Compound & Case & Functional & Average Bader charge of Zr [e] & Average Bader charge of O [e] \\
\hline
tetragonal (P42/nmc) ZrO2 & clamped to the polar phase's (101) plane at 0% biaxial strain, in its own lowest orientation & r2SCAN+rVV10 & 2.70 & -1.35 \\